First-principles data

formula & symmetry & system & method & remark & maximum spin magnetic moment on a single atom [Bohr magnetons] \\
\hline
PbFCl-type GdOCl & - & - & SOGGA & - & 6.783 \\
(100)-oriented Cs$_2$MoOCl$_5$ surface & I4mm & 14.3 Å film & DFT-PBEsol & - & 0.443 \\
EuVO$_4$ & - & (001) slab, about 11 Å thick, with Se for the outermost O & DFT-r2SCAN & doubtful: the cell isn't fully relaxed & 6.434 \\
Ge$_2$SnF$_8$ & C2/m & O substituting for F (O$_{\mathrm{F}}$) (site 3 of 3), 1 in 24 & rVV10 & doubtful: differences from other cells or methods may come from unequal k-meshes, smearings or other settings & 0.177 \\
CoO$_8$Cl$_2$ & R-3 & two-dimensional structure, 2 layers & DFT (LDA) & - & 2.544 \\
(001)-oriented GdScO$_3$ surface & P2$_1$/m & 12.0 Å film & DFT-r2SCAN & - & 6.923 \\
Al4CO4 & Cmc21 & Nb substituting for Al (site 3 of 3), 12.5% Nb & rev-vdW-DF2 & doubtful: differences from other cells or methods may come from unequal k-meshes, smearings or other settings & 1.205 \\
NaSrVF$_6$ & P312 & - & r²SCAN+D3(BJ)-ATM & - & 1.649 \\
(010)-oriented Mg$_5$VO$_6$ surface & C2/m & 13.4 Å film & LDA+U & - & 2.676 \\
Sr$_2$FeTaO$_6$ & - & (010) slab, about 11 Å thick & DFT-r2SCAN & not the ground state & 3.999 \\
CuGeO3 & C2/m & sheet, 2 layers & DFT-r2SCAN & not the ground state & 0.695 \\
OsHBr6 & C2/m & - & mBEEF & - & 1.875 \\